First-principles data

| crystal | symmetry | system | method | result |
|---|---|---|---|---|
| Zr₆BSnSi | P6̄ | - | BLYP | cell volume per atom 20.7 Å³/atom |
| Cr₂GaC MAX phase | P6₃/mmc | +3% axial strain along [11̄00] at fixed cross-section | MACE-MPA-0 (machine-learned potential) | E_strain 9.118 meV/atom; axial stress under uniaxial loading (tensile positive) 8.289 GPa |